{"formula": "pristine W(110)", "case": "reaction Ru(EtCp)(dmpd) → C14H19Ru* + H* (by C-H scission; Ru(EtCp)(dmpd) = (2,4-dimethylpentadienyl)(ethylcyclopentadienyl)ruthenium), supercell area of 1.13 nm²", "xc": "optB88-vdW//r²SCAN+rVV10", "remark": "r2SCAN+rVV10 missed its lab check on barriers; crowded by its periodic images; from a constrained structure, not a true saddle; the adsorbed molecule has a nearly broken bond", "activation barrier (from the adsorbed state) [eV]": 2.10}
{"formula": "H-terminated Si(110)", "case": "reaction SiCl2(g) + H* → SiHCl2* (insertion in a surface bond) at a surface Si atom, surface supercell of 1.25 nm²", "xc": "RPBE//r²SCAN+rVV10", "remark": "not checked against measurements", "activation barrier (from the adsorbed state) [eV]": 0.73, "transition-state energy (relative to the separated reactants) [eV]": 0.81, "reverse barrier [eV]": 1.81, "overall barrier (largest rise from any state to a later one) [eV]": 0.81}
{"formula": "H/Al0.25Ga0.75N(000-1)", "case": "reaction Mg(C5H5)2(g) + H* → MgC5H5* + C5H6(g) (exchange with a surface group; the molecule's C atom bonds to the surface group's H atom, and the rest of the molecule stays on the surface) at a surface N atom, θ(H) = 3/4, in-plane cell area 1.04 nm²", "xc": "rev-vdW-DF2//r²SCAN+rVV10", "remark": "not checked against measurements; crowded by its periodic images; one random arrangement of the alloy", "activation barrier (from an intermediate) [eV]": 1.30, "transition-state energy (relative to the separated reactants) [eV]": 0.39, "reverse barrier (from an intermediate) [eV]": 0.61}
{"formula": "OSG (SiCOH) with one methyl group per Si atom (modeled as Si22C22O33H66)", "case": "reaction Si-CH3 + NH3 → Si-NH2 + CH4 of one molecule with one Si-CH3 bond, average of 2 typical bonds", "xc": "rev-vdW-DF2 on r²SCAN+rVV10 geometries", "remark": "barely checked against measurements; the glass is a bond-switching model; probably about 0.2 eV too low, to judge by coupled cluster on molecules; the molecule may have easier ways to react; at some sites it includes the molecule's move from another atom, where it may react more easily", "activation barrier (from the molecule's lowest state beside the bond) [eV]": 1.95}
{"formula": "clean Ge(001)-(2×1) apart from the reaction site", "case": "reaction BH2* → BH* + H* (decomposition of an adsorbed fragment; the group's H moves to a surface Ge atom that is three or more bonds from its site, and its B atom bonds to a surface Ge atom that is two bonds from its site) at the two atoms of one dimer (Ge-BH2 and Ge-H), surface supercell of 2.56 nm²", "xc": "HSE06-D3(BJ)//r²SCAN+rVV10", "remark": "r2SCAN+rVV10 missed its lab check on barriers; a state with two lone dangling bonds may have a lower, spin-polarized form; the surface rearranged as it relaxed", "activation barrier [eV]": 2.14, "reverse barrier [eV]": 1.47}
{"formula": "ZrF4(100) in the β phase", "case": "ligand transfer F* + AlCl(CH3)2 → CH3* + AlFCl(CH3), which hands CH3 to a top Zr atom (originally bonded to 6 F), cell area 1.54 nm²", "xc": "HSE06-D3(BJ)//r²SCAN+rVV10", "remark": "r2SCAN+rVV10 missed its lab check on barriers; a higher saddle may lie on the way; the barrier may be largely the molecule's release from another site", "activation barrier (from the adsorbed state) [eV]": 0.93, "transition-state energy (relative to the separated reactants) [eV]": -0.81, "reverse barrier (from the adsorbed products) [eV]": 0.61, "overall barrier (largest rise from any state to a later one, desorption included) [eV]": 2.13}
{"formula": "amorphous Al2O3 with 7.2 OH/nm²", "case": "reaction O-[C4H12NSi]* + Mo(NMe2)4 → O-Mo(NMe2)3* + [C4H12NSi]NMe2 (Mo(NMe2)4 = tetrakis(dimethylamido)molybdenum) at a full inhibitor layer of bis(dimethylamino)dimethylsilane (bound by SiMe2(NMe2)2 + H* → SiC4H12N* + C2H7N; 1.8 per nm²), less one molecule per cell,, supercell area of 1.11 nm²", "xc": "rev-vdW-DF2//r²SCAN+rVV10", "remark": "not checked against measurements; from a constrained structure, not a true saddle; its electronic state is in doubt; one patch of a glass that a learned potential made; the slab has a lower form; the true top may be higher", "activation barrier (from the adsorbed state) [eV]": 2.63}
{"formula": "pristine Mo(110)", "case": "reaction InCp → C5H4In* + H* (by C-H scission; InCp = (cyclopentadienyl)indium), supercell area of 1.12 nm²", "xc": "r²SCAN+rVV10", "remark": "this method missed its lab check on barriers; a higher saddle may lie on the way; the adsorbed molecule has a nearly broken bond", "activation barrier (from the adsorbed state) [eV]": 0.33}
{"formula": "amorphous SiO2 with 4.1 OH/nm²", "case": "reaction O-H* + (O)2AlEt* → (O)3Al* + C2H6 (later ligand exchange; following O-H* + AlEt3 → O-AlEt2* + C2H6 and then O-H* + O-AlEt2* → (O)2AlEt* + C2H6; the grafted Al is bonded to two O of the surface), surface supercell of 1.45 nm²", "xc": "RPBE//r²SCAN+rVV10", "remark": "r2SCAN+rVV10 missed its lab check on barriers; may be largely strain; one patch of a glass that a learned potential made", "activation barrier [eV]": 1.29}
{"formula": "amorphous Ta2O5 with 4.7 OH per nm²", "case": "reaction C5H13O3Si* + H2 → C5H14O3Si + H* at a full inhibitor layer of trimethoxy(propyl)silane (bound by Si(nPr)(OMe)3 + H* → SiC5H13O2* + CH4O; 1.6 per nm²), 1.27 nm² cell", "xc": "ωB97M-V//r²SCAN+rVV10", "remark": "r2SCAN+rVV10 missed its lab check on layers' densities and losses; one patch of a glass that a learned potential made; the slab has a lower form", "activation barrier (from the adsorbed state) [eV]": 2.02, "transition-state energy (relative to the separated reactants) [eV]": 1.94, "reaction energy (from the separated reactants to the adsorbed products) [eV]": 1.68, "reaction energy (from the separated reactants to the separated products) [eV]": 3.02, "desorption energy of the gaseous product [eV]": 1.33}
{"formula": "bare TiN(100) surface", "case": "reaction HfCp(NMe2)3 → Hf(C5H5)(NMe2)2* + NMe2* (HfCp(NMe2)3 = (cyclopentadienyl)tris(dimethylamido)hafnium), supercell area of 1.16 nm²", "xc": "r²SCAN+rVV10", "remark": "this method missed its lab check on barriers; a higher saddle may lie on the way; crowded by its periodic images", "activation barrier (from the adsorbed state) [eV]": 0.88, "transition-state energy (relative to the separated reactants) [eV]": -1.24}
{"formula": "otherwise clean In0.5Ga0.5P(110) surface", "case": "reaction CH3* + H* → CH4(g) (recombinative desorption) at two bonded surface atoms (Ga-CH3 and P-H), surface supercell of 1.36 nm²", "xc": "HSE06-D3(BJ)//r²SCAN+rVV10", "remark": "r2SCAN+rVV10 missed its lab check on barriers; a higher saddle may lie on the way; one random arrangement of the alloy", "activation barrier [eV]": 1.84, "reverse barrier (from the adsorbed products) [eV]": 1.91}
{"formula": "AlN(10-10) with full NH2 coverage of the surface Al sites and full H coverage of the surface N sites (one per site)", "case": "reaction N-AlMe2* + H → N-AlMe* + CH4 (ligand's removal by a hydrogen atom; following N-H* + AlMe3 → N-AlMe2* + CH4; the grafted Al is bonded to one N and one NH2 of the surface), surface supercell of 0.93 nm²", "xc": "HSE06-D3(BJ)//r²SCAN+rVV10", "remark": "not checked against measurements", "activation barrier (from the adsorbed state) [eV]": 0.89, "transition-state energy (relative to the separated reactants) [eV]": 0.76, "reverse barrier (from the adsorbed products) [eV]": 2.11}
{"formula": "H-passivated 4H-SiC(0001) surface with bilayer steps", "case": "reaction SiH4(g) + H* → SiH3* + H2(g) (exchange with a surface group; the molecule's Si atom gives one of its own H atoms to the leaving group, and takes the surface's) at a surface C atom at a step's edge, surface supercell of 2.62 nm²", "xc": "r²SCAN+rVV10", "remark": "not checked against measurements; a higher saddle may lie on the way; the saddle covers only a later part of the step", "activation barrier (from the adsorbed state) [eV]": 3.28, "transition-state energy (relative to the separated reactants) [eV]": 3.09, "reverse barrier (from the adsorbed products) [eV]": 2.73, "overall barrier (largest rise from any state to a later one, desorption included) [eV]": 3.28}
{"formula": "clean InP(110) slab", "case": "reaction Si2H6(g) → SiH3* + SiH3* (dissociative adsorption; SiH3 goes to the In atom and SiH3 to the P atom) at two top atoms that surface each other across a trough (bare In and bare P), simulation cell of area 1.47 nm²", "xc": "rev-vdW-DF2//r²SCAN+rVV10", "remark": "r2SCAN+rVV10 missed its lab check on barriers", "activation barrier (from the adsorbed state) [eV]": 0.83, "transition-state energy (relative to the separated reactants) [eV]": 0.25, "reverse barrier [eV]": 0.84, "overall barrier (largest rise from any state to a later one) [eV]": 0.83}
{"formula": "amorphous InGaZnO4 with 6.9 OH/nm²", "case": "reaction O-H* + AlMe3 → O-AlMe2* + CH4 (first ligand exchange), surface supercell of 1.16 nm²", "xc": "ωB97M-V//r²SCAN+rVV10", "remark": "r2SCAN+rVV10 missed its lab check on barriers; one patch of a glass that a learned potential made", "activation barrier (from the adsorbed state) [eV]": 0.58, "transition-state energy (relative to the separated reactants) [eV]": -1.21, "reverse barrier (from the adsorbed products) [eV]": 2.14}